DFT results

| formula | space group | system | theory | longest distance from Mo to its first shell of neighbours [Å] | mean transverse strain [%] |
|---|---|---|---|---|---|
| MoP2 (molybdenum phosphide) | #36 | uniaxial strain ∥ [100]: -1% | r2SCAN | 2.509 | 0.210 |
| ZrMo2O8 | Pmn21 | -1% uniaxial strain along [001] | r2SCAN | 1.813 | 0.316 |